With GGA-PBEsol, we obtain for LaScW2Fe2 (space group Pmna) (2/2 superlattice) a magnetic moment per atom of 0.05 μB/atom.
Calculations on americium oxychloride (space group P4/nmm) with TM yield a magnetic moment per atom of 2.00 μB/atom.
Experiment gives MnNi3 (Pm-3m) a saturation moment per atom of 1.1 μB (Cu3Au type, 0 K, ordered state). With GGA-PBEsol, we obtain for Cu3Au-type MnNi3 a magnetic moment per atom of 1.13 μB/atom.
With HSE, we obtain for Zn2VSe2S2 (space group P-4) (2/2 superlattice) a magnetic moment per atom of 0.14 μB/atom.
Experiment gives Co0.5Ni0.5 (alloy, fcc, Fm-3m) a saturation moment per atom of 1.173 μB (298 K). With TM, we obtain for L10 CoNi (space group P4/mmm) (1 + 1 superlattice) a magnetic moment per atom of 1.21 μB/atom.
With r²SCAN, we obtain for NaSmTe2 (space group R-3m) a magnetic moment per atom of 1.28 μB/atom.
Calculations on FeCoGaGe (space group P4/mmm) (2 + 2 superlattice) with GGA-PBEsol yield a magnetic moment per atom of 0.09 μB/atom.
With OFR2, we obtain for HfNbMn2 (space group P4/mmm) a magnetic moment per atom of 0.11 μB/atom.